Computed values

r²SCAN on r²SCAN+rVV10 geometries predicts that a surface Si atom (bonded to 4 O; 2.8 Å below the surface's top heavy atom; one of 4 alike) of α-cristobalite SiO₂(101) with a surface OCH₃ density of 4.9 nm⁻² has a Bader effective charge of silicon in the ground state of 3.23 e and a net Bader charge of the core-ionized silicon atom, core-hole charge included of 3.50 e.
LAK on r²SCAN geometries gives a Zn atom (neighbours O at 1.93, 1.93, 2.00 and 2.00 Å; nearest metal Zn at 2.82 Å; 2.71 Å from the defect) at an O vacancy holding two H (charge +1; as two H on metals; the missing O was bonded to 4 Zn; nearest metals Zn at 1.7 Å, Zn at 2.0 Å, Zn at 2.5 Å, Zn at 3.2 Å and Zn at 3.5 Å) in a-In-Zn-O (cation ratio In:Zn = 1:3) (remark: a learned potential made the glass; the structure isn't a minimum in HSE06; the isotropic part lacks core polarization; this form is never the stable one in HSE06) a ⁶⁷Zn isotropic hf coupling of -9.9 MHz, a principal ⁶⁷Zn hyperfine coupling constant of smallest magnitude of -9.4 MHz, a principal ⁶⁷Zn HFCC (middle in magnitude) of -9.6 MHz and a ⁶⁷Zn hyperfine principal value (largest in magnitude) of -10.8 MHz.
HSE06 (relaxed in HSE06) gives a molecule of O₂ occupying an interstice in an amorphous oxide of In and Zn in the atomic ratio 2:1 (at a site beside a void where it rests at charge 0 as a triplet O2 molecule, with O bonded to Zn at 2.33 Å, and O bonded to Zn at 2.35 Å) (remark: a learned potential made the glass; not checked against measurements, and a related check on crystals missed; one site in one model; includes a lasting rearrangement of the glass) an effective U of the defect of 0.24 eV.
rev-vdW-DF2 gives the dissociation of adsorbed SiCl₂SiCl₃ into adsorbed SiCl₃ and SiCl₂ on Si-terminated ZrSi₂(021) (lattice parameters c < a < b) a breaking Si–Si bond length in the transition state of 2.64 Å, a ν_imag of the transition state (magnitude, slab frozen) of 54 cm-1, a Bader charge on the adsorbate in the transition state (net) of -0.70 e and a change in forward activation energy on including zero-point energy of -0.04 eV.
r²SCAN molecular dynamics gives one impact of a neutral 35 eV Ar atom on bare W(110) surface (normally incident on a substrate at 0 K, aimed 0.1 Å off the outermost tungsten atom, along a line 0.10 Å from top-layer tungsten and 1.48 Å from tungsten 2.1 Å beneath the top) (remark: one trajectory, not a mean) a kinetic energy of the retained atoms at the end of the 339 fs run of 6.52 eV, a net potential energy gained by the end of the 339 fs simulation of 7.15 eV and an energy extracted by the damping forces emulating the rest of the solid over the whole 339 fs run of 4.55 eV.
rev-vdW-DF2 with HSE06 band edges gives tantalum in an interstitial position (Taᵢ) in cubic Dy₂O₃ (dysprosium sesquioxide) (Ia3̄) (μi = μi(pure element) for every species) (remark: a lower state may be missing; an unsure finite-size correction; the guest's 4f shell is frozen; not checked against measurements) a midgap formation energy of 2.69 eV and an equilibrium charge state for a mid-gap Fermi level of 5 e.
RPBE//rev-vdW-DF2 gives PF* dissociation to F* and P* on the Ni/Si-terminated NiSi(111) surface (remark: not checked against measurements) a surface reaction energy ΔE, each adsorbate in its own cell of -1.68 eV.
r²SCAN+rVV10 predicts that Ga substituting for Zn at the 180° domain wall on (213̄0) in wurtzite ZnO (IDB* model, kink interval 2½ cells, step mechanism: kink motion, charge: +1, wall area per defect: 89 Å²) (remark: not checked against measurements; uncorrected for its images' field, which can attract the wall) has an activation energy for the domain wall to step through the defect (easier direction) of 0.555 eV, a ΔE‡ of the domain-wall step through the defect, harder direction of 0.555 eV, an Ea for domain-wall motion past the defect (overall, easy direction) of 0.574 eV and an overall DW propagation barrier across the defect site (harder direction) of 0.628 eV.
LAK + Boltzmann transport with a constant mean free path predicts that AlB2-type CaGa2 (P6/mmm) (r2SCAN structure) (remark: not checked against measurements; the lattice has imaginary phonons at 295 K in one or more functionals) has an orbital MR (B ⊥ I, Bλ = 100 T nm, three-axis average) of 0.43 %, an orbital MR (B ⊥ I, Bλ = 1000 T nm, three-axis average) of 19 %, a longitudinal orbital magnetoresistance Δρ/ρ at Bℓ = 100 T nm, averaged over three axes of 0.099 % and a longitudinal orbital magnetoresistance Δρ/ρ at Bℓ = 1000 T nm, averaged over three axes of 5.1 %.
scalar-relativistic PBE0 gives the isolated neutral Cr–Ni diatomic system (most stable electronic state found, E = 0 for the dissociated atoms) (remark: not checked against measurements) a V(r = 2 Å) of -0.577 eV.
r²SCAN predicts that a molecule of O₂ occupying an interstice in an amorphous oxide of In and Ga in the atomic ratio 1:5 (site next to a void, relaxing at q = 0 to triplet O₂ with no O–metal bonds, Fermi level at the CBM, referenced to gas-phase O₂) (remark: a learned potential made the glass; not checked against measurements, and a related check on crystals missed; without dispersion; one site in one model) has a charged-state formation energy (q = 0) of 0.74 eV, a charged-state formation energy (q = -1) of 0.14 eV and a charged-state formation energy (q = -2) of -0.26 eV.
transition-state theory on r²SCAN+rVV10 predicts that the reaction MoO2Cl2 → MoO2Cl* + Cl* at a full inhibitor layer of butanoic acid (bound by nPrCOOH → C4H7O* + O* + ½ H2; 3.9 per nm²), less one molecule per cell, on bare Mo(110) surface (1.54 nm² periodic slab, gas held at 10 Pa) (remark: not checked against measurements; with estimated vibrations) has a base-10 logarithm of the per-site forward rate in s⁻¹ at 400 °C, assuming no reverse reaction of 4.2.
rev-vdW-DF2 predicts that the In_B–H_ad complex in free-standing monolayer h-BN (remark: such values missed their lab check) has a trap level Et − Ev (0/1-) of 2.00 eV and a vacuum-referenced (0/-1) charge transition level of -3.97 eV.
r²SCAN gives an O atom (bonded to 2 In, 1 Ga and 1 Zn at 1.84 to 2.35 Å) in glassy InGaZnO₄ (defect-free, melt-quenched sample 7) (remark: such values missed their lab check; a learned potential made the glass) a C_Q(¹⁷O) of -2.62 MHz and an electric field gradient asymmetry parameter of 0.87.
CCSD(T)//PBE0-D3(BJ) gives the gas-phase reaction ZrCp2Me2 → ZrCpMe2 + Cp (remark: not checked against measurements) a BDE at 298 K of 442.4 kJ/mol.
HSE06 + transition-state theory with a kT/h prefactor gives regular O atom near the a-Al₂O₃/a-InGaZn₄O₇ interface (1.4 Å into the amorphous InGaZn4O7 from interface 2, total charge +1, reaction: O-H → H on another O, sought towards the channel's middle) (remark: one path at one site in one model; not checked against measurements) a log10 of the ZPE-corrected reverse rate constant in s⁻¹ at 125 °C of 6.0 and a log10 of the ZPE-corrected reverse rate constant in s⁻¹ at 400 °C of 9.0.
RPBE predicts that OH adsorbed on bare NiAl(110) (coverage 1.08 per nm², intact) (remark: the same calculation in r2SCAN+rVV10 missed its lab check) has an adsorption energy, defined as E(adsorbate/surface) − E(surface) − E(free adsorbate) of -3.25 eV.
r²SCAN-D4//PBE0-D3(BJ) predicts that the gas-phase reaction Ge(NEt2)4 + HF → GeF(NEt2)3 + HNEt2 (remark: not checked against measurements; the reactants first form a complex; the barrier from the reactants' complex may be much higher) has a ΔH‡ (298 K), one step, relative to separated reactants of -13.5 kJ/mol.
ωB97M-V//ωB97X-D3(BJ) predicts that gaseous BH2(OtBu) (name: (tert-butoxy)borane) has a cation relaxation energy (E_relaxed − E_neutral geometry) of -0.57 eV.
r²SCAN ΔSCF on r²SCAN+rVV10 geometries gives an F atom (bonded to Hf; one of 2 alike) of intact adsorbed HfF4 on (0001) face of beta-Si₃N₄ bearing 6.0 NH₂ and 6.0 NH species per square nanometre (coverage 0.67 × 10¹⁴ cm⁻²) (remark: not checked against measurements) a ΔEB(F 1s) relative to Hf-bonded F in HfF₄ gas of -2.97 eV, an initial-state F 1s chemical shift referenced to Hf-bonded F in the free HfF₄ molecule of -1.91 eV and a F 1s BE shift due to final-state effects, referenced to F bound to Hf in HfF₄ vapor of -1.06 eV.
r²SCAN+rVV10 predicts that octafluorocyclobutane adsorbed on bare Ru(0001) (coverage 0.99 per nm², intact) has a surface deformation energy of 0.00 eV, a deformation energy of the adsorbate of 0.01 eV, an interaction energy of the deformed adsorbate and surface of -0.45 eV and a nonlocal dispersion contribution to the adsorption energy of -0.38 eV.
RPBE on r²SCAN+rVV10 geometries predicts that one Zn atom on free-standing monolayer graphene with a pore from four removed atoms (one C and its three nearest neighbours) edged by 6 atoms each bearing one H (remark: the same calculation in r2SCAN+rVV10 missed its lab check) has an Eb at the lowest-energy site, relative to the free atom (positive = bound) of -0.11 eV, a saddle-point energy for passing through, measured from the free-atom limit of 1.77 eV, an energy of the most strongly bound site measured from the adatom state on the pristine sheet of 0.01 eV and an energy at the through-sheet saddle point with respect to an adatom on the defect-free sheet of 1.67 eV.
r²SCAN+rVV10 predicts that initially unpassivated cubic TaN(100) with oxygen adsorbed to an areal density of 10.4 atoms/nm² (0.77 nm² surface cell) (remark: a rebuilt layer, which a real surface needn't reach; from a provisional projection; r2SCAN+rVV10's magnetism here may be an artefact; the slab may be too thin; the starting surface has a lower form) has an initial mean ICOHP of intact Ta–N backbonds, surface Ta later bonded to 2 added O of -3.92 eV and a mean ICOHP per intact Ta–N back bond in the modified surface, surface Ta carrying 2 added O of -4.52 eV.
HSE06 ΔSCF on r²SCAN geometries predicts that a-Ga-Zn-O (cation ratio Ga:Zn = 2:1) (defect-free, melt-quenched sample 2) (remark: such values missed their lab check; a learned potential made the glass) has a shift in the mean binding-energy separation (O 1s minus Ga 2p) with respect to crystalline β-Ga₂O₃ of -0.18 eV and a mean O 1s − Zn 2p core-level binding energy difference minus that of crystalline ZnO of 0.01 eV.
LAK on r²SCAN geometries predicts that an O atom (of a hydroxyl; neighbours In at 2.14 Å (which has 5 O), Zn at 2.46 Å (5 O), In at 2.48 Å (6 O), In at 2.52 Å (6 O); H at 1.012 Å; 1.01 Å from the defect) at interstitial H (charge -1; as a hydroxyl; nearest metals In at 2.6 Å, In at 2.7 Å, In at 2.8 Å, In at 2.9 Å and In at 2.9 Å) in a-In-Zn-O (cation ratio In:Zn = 5:1) (remark: such values missed their lab check; a learned potential made the glass; it may ionize in a larger cell; metals trap two of the electrons, and in HSE06 such forms are almost never as stable as charge +1; includes a lasting rearrangement of the glass) has a C_Q(¹⁷O) of -4.34 MHz and an electric field gradient asymmetry parameter of 0.31.
HSE06 on r²SCAN+rVV10 geometries predicts that a free-standing (110) slab of monoclinic (P21/c) HfO₂ with 8 cation layers (equilibrium in-plane lattice, per-area values based on the as-cut area, adsorbate-free) (remark: not checked against measurements) has a surface formation energy (mean of both faces) of 1.47 J/m^2, a relative energy ΔE referenced to monoclinic P21/c bulk of 435.0 meV per cation and an unsigned vacuum potential jump ΔV_vac between opposite faces of 0.01 eV.
one-shot HSE06 on r²SCAN+rVV10 orbitals and geometries predicts that a polar o-phase (Pca21) Hf₀.₅Zr₀.₅O₂ (100) film with 6 layers of metal ions and vacuum on both sides (c as the polar axis, Hf layers alternating with Zr layers, each surface carrying 2 adsorbed HF per 26 Å²) (remark: this method missed its lab check; sensitive to the arrangement of H; the k-mesh can miss a band edge) has an ionisation energy I from bulk Ev at the surface with positive bound charge of 8.25 eV and a depth of the bulk valence band maximum below the vacuum level of the negative polar face of 8.43 eV.
HSE predicts that a Ga dangling bond (backed by three N) with added Cl near the interface of SiO2 on the polar faces of GaN (0.7 Å from the SiO₂/Ga-face GaN(0001) interface (interface 1), on the GaN side) (remark: one site in one model; the passivant also bonds to other atoms) has a net spin magnetic moment in charge state 0 of 0.00 μ_B, a nearest-neighbor distance of the Cl atom, to Ga, charge state 0 of 2.336 Å and an atomic charge of Cl in the intrinsic atomic orbital basis, charge state 0 of -0.10 e.
r²SCAN on HSE06 geometries predicts that the nitrogen–aluminum complex (NSi–AlSi) in Si (elemental silicon) (charge -1, spin 1/2, about Cs symmetry, nucleus: Si with 4 Si at 2.35 to 2.36 Å, 5.84 Å from the atom with the most spin, mean of 2 alike) has a spin density integrated over the atom's Voronoi cell of 0.019 electrons.
RPBE + a wind-force scattering model gives the migration of a substitutional Mg impurity atom into a neighboring V_Ta in cubic Ta (elemental tantalum) (Im3̄m) (jump vector (0.5, 0.5, 0.5) in fractional coordinates, jump length 2.86 Å) (remark: the same calculation in r2SCAN missed its lab check; its sign is often wrong in transition metals) an electromigration wind-force coefficient K, Z*_wind × ρ, with j parallel to the jump vector (negative = force in the direction of electron flow) of 52 uOhm cm.
PBE0-D3(BJ)//ωB97X-D3(BJ) gives the gas-phase dissociative ionization e⁻ + SiH3O → Si(O)H2 + H⁺ + 2 e⁻ (parent molecule: siloxy radical) (remark: not checked against measurements) a thermochemical threshold at 0 K of 15.00 eV.
PBEsol at r²SCAN's lattice predicts that the lithium–boron complex (LiBe–BBe) in wurtzite beryllium monoxide (Cs geometry, charge q = 0) has a smallest bond length r(B–O) at the defect centre of 1.456 Å and a ⟨d(Li–O)⟩ over 4 O neighbors of the defect Li of 1.810 Å.